Calculated properties

DFT-r2SCAN gives Sc4Os7Ge6 (scandium osmium germanide) (Im-3m, No. 229) a bulk modulus K of 200 GPa.
r2SCAN+rVV10 predicts that RbBr4 (P1) has a calculated E_gap of 2.07 eV.
DFT-r2SCAN predicts that ZnBe2Se3 (zinc beryllium selenide) (Cc, No. 9) has a net magnetic moment μ of 0.00 μ_B/atom.
DFT-HSE06 gives ordered Mg0.25Zn0.75O (Cm, No. 8) a net magnetic moment μ of 0.00 μ_B/atom.